DFT results

amorphous In-Ga oxide (In:Ga = 1:5), O atom (bonded to 3 Ga at 1.84 to 2.02 Å), defect-free, quenched sample 7 by HSE06 on r2SCAN geometries (remark: such values missed their lab check; a learned potential made the glass) → ¹⁷O quadrupole coupling constant (C_Q) 4.86 MHz
amorphous In-Ga-O with In:Ga = 1:2, O atom (bonded to 1 In and 2 Ga; 2.57 Å from the defect) at interstitial H (charge -1; as H on metal; nearest metals In at 1.8 Å, In at 2.0 Å, Ga at 2.7 Å, Ga at 2.9 Å and Ga at 3.0 Å) by DFT (r2SCAN) (remark: such values missed their lab check; a learned potential made the glass; usually not the lowest form at this charge; the sign means little, as η is near 1) → ¹⁷O quadrupole coupling constant (C_Q) -5.29 MHz, electric-field-gradient (EFG) asymmetry η 0.97
amorphous Ga-Zn-O with Ga:Zn = 5:1, O atom (bonded to 2 Ga and 1 Zn; 3.10 Å from the defect) at an O vacancy (charge +2; the missing O was bonded to 2 Ga and 2 Zn; nearest metals Ga at 2.2 Å, Ga at 2.4 Å, Zn at 2.5 Å, Zn at 2.8 Å and Ga at 3.4 Å) by LAK on r2SCAN geometries (remark: such values missed their lab check; a learned potential made the glass) → ¹⁷O quadrupole coupling constant (C_Q) 4.85 MHz
amorphous indium gallium zinc oxide with an atomic ratio of In:Ga:Zn = 3:1:1, O atom (bonded to 2 In and 1 Ga; 2.66 Å from the defect) at interstitial H (charge -1; as H on metal; nearest metals In at 1.7 Å, Ga at 2.4 Å, Ga at 2.9 Å, In at 2.9 Å and In at 3.2 Å) by DFT (r2SCAN) (remark: such values missed their lab check; a learned potential made the glass; usually not the lowest form at this charge) → ¹⁷O quadrupole coupling constant (C_Q) 5.53 MHz, electric-field-gradient (EFG) asymmetry η 0.69
amorphous InGaZnO₄ quenched at 3 K/ps, O atom (bonded to 1 In, 1 Ga and 1 Zn; 3.51 Å from the defect) at an O vacancy (charge 0; the missing O was bonded to 1 In, 1 Ga and 1 Zn; nearest metals Zn at 1.5 Å, In at 1.6 Å, Ga at 2.6 Å, Ga at 3.3 Å and In at 3.7 Å) by LAK on r2SCAN geometries (remark: such values missed their lab check; a learned potential made the glass; the sign means little, as η is near 1) → ¹⁷O quadrupole coupling constant (C_Q) 3.47 MHz
amorphous Ga₂O₃, O atom (bonded to 3 Ga at 1.85 to 2.00 Å) (the lower in coupling of 2 such), quenched structure 5, no defects by HSE06 on r2SCAN geometries (remark: such values missed their lab check; a learned potential made the glass) → ¹⁷O quadrupole coupling constant (C_Q) 5.28 MHz
amorphous Ga-Zn-O with Ga:Zn = 1:1, O atom (bonded to 2 Ga and 1 Zn; to 2 Ga and 2 Zn without the defect; 2.68 Å from the defect) at interstitial H (charge +1; as a hydroxyl; nearest metals Zn at 2.3 Å, Zn at 2.4 Å, Zn at 2.4 Å, Zn at 2.6 Å and Ga at 3.6 Å) by HSE06 on r2SCAN geometries (remark: such values missed their lab check; a learned potential made the glass) → ¹⁷O quadrupole coupling constant (C_Q) 5.63 MHz
amorphous In-Ga oxide (In:Ga = 2:1), O atom (bonded to 1 In and 2 Ga; 3.17 Å from the defect) at interstitial H (charge -1; as H on metal; nearest metals In at 1.9 Å, In at 1.9 Å, Ga at 2.6 Å, In at 3.2 Å and Ga at 3.3 Å) by DFT (r2SCAN) (remark: such values missed their lab check; a learned potential made the glass; usually not the lowest form at this charge; includes a lasting rearrangement of the glass) → ¹⁷O quadrupole coupling constant (C_Q) 5.21 MHz, electric-field-gradient (EFG) asymmetry η 0.68
amorphous Ga-Zn-O with Ga:Zn = 2:1, O atom (bonded to 2 Ga; 3.78 Å from the defect) at an O vacancy holding one H (charge +1; as H on metal; the missing O was bonded to 2 Ga and 1 Zn; nearest metals Ga at 1.6 Å, Zn at 2.4 Å, Ga at 2.4 Å, Ga at 3.1 Å and Ga at 3.1 Å) by DFT (r2SCAN) (remark: such values missed their lab check; a learned potential made the glass) → ¹⁷O quadrupole coupling constant (C_Q) -5.65 MHz, electric-field-gradient (EFG) asymmetry η 0.56
amorphous In-Ga-O with In:Ga = 1:1, O atom (bonded to 2 In and 2 Ga; 3.54 Å from the defect) at interstitial H (charge -1; as a hydroxyl; nearest metals Ga at 2.4 Å, Ga at 2.6 Å, Ga at 2.6 Å, In at 2.7 Å and In at 3.4 Å) by DFT (r2SCAN) (remark: such values missed their lab check; a learned potential made the glass; metals trap two of the electrons, and in HSE06 such forms are almost never as stable as charge +1) → ¹⁷O quadrupole coupling constant (C_Q) 1.22 MHz, electric-field-gradient (EFG) asymmetry η 0.39
amorphous In-Zn-O with In:Zn = 2:1, O atom (bonded to 1 In and 3 Zn at 2.00 to 2.18 Å), quenched structure 8, no defects by HSE06 on r2SCAN geometries (remark: such values missed their lab check; a learned potential made the glass) → ¹⁷O quadrupole coupling constant (C_Q) 2.48 MHz
amorphous indium gallium zinc oxide with an atomic ratio of In:Ga:Zn = 4:1:1, O atom (bonded to 1 In, 1 Ga and 1 Zn; to 2 In, 1 Ga and 1 Zn without the defect; 2.66 Å from the defect) at an O vacancy holding one H (charge -1; as H on metal; the missing O was bonded to 3 In; nearest metals In at 1.4 Å, In at 2.2 Å, In at 2.6 Å, In at 3.6 Å and Ga at 3.8 Å) by HSE06 on r2SCAN geometries (remark: such values missed their lab check; a learned potential made the glass; metals trap two of the electrons, and in HSE06 such forms are almost never as stable as charge +1; includes a lasting rearrangement of the glass) → ¹⁷O quadrupole coupling constant (C_Q) 5.20 MHz
amorphous In-Ga-O with In:Ga = 3:1, O atom (bonded to 2 In and 1 Ga; 2.87 Å from the defect) at an O vacancy holding one H (charge +1; as H on metal; the missing O was bonded to 4 In; nearest metals In at 2.2 Å, In at 2.4 Å, In at 2.6 Å, In at 2.7 Å and Ga at 2.9 Å) by DFT (r2SCAN) (remark: such values missed their lab check; a learned potential made the glass) → ¹⁷O quadrupole coupling constant (C_Q) 5.82 MHz, electric-field-gradient (EFG) asymmetry η 0.60
amorphous indium gallium zinc oxide with an atomic ratio of In:Ga:Zn = 2:1:3, O atom (bonded to 2 In and 1 Ga; 1.49 Å from the defect) at interstitial H (charge +1; as a hydroxyl; nearest metals Zn at 2.4 Å, Zn at 2.5 Å, In at 2.5 Å, Ga at 2.7 Å and In at 2.7 Å) by LAK on r2SCAN geometries (remark: such values missed their lab check; a learned potential made the glass; includes a lasting rearrangement of the glass) → ¹⁷O quadrupole coupling constant (C_Q) 2.08 MHz
amorphous Ga-Zn-O with Ga:Zn = 1:2, O atom (bonded to 1 Ga and 3 Zn at 1.82 to 2.11 Å), quenched structure 3, no defects by HSE06 on r2SCAN geometries (remark: such values missed their lab check; a learned potential made the glass) → ¹⁷O quadrupole coupling constant (C_Q) -2.29 MHz
amorphous indium gallium zinc oxide with an atomic ratio of In:Ga:Zn = 5:1:3, O atom (bonded to 3 In and 1 Zn at 1.99 to 2.35 Å), quenched structure 6, no defects by DFT (r2SCAN) (remark: such values missed their lab check; a learned potential made the glass) → ¹⁷O quadrupole coupling constant (C_Q) 2.97 MHz, electric-field-gradient (EFG) asymmetry η 0.49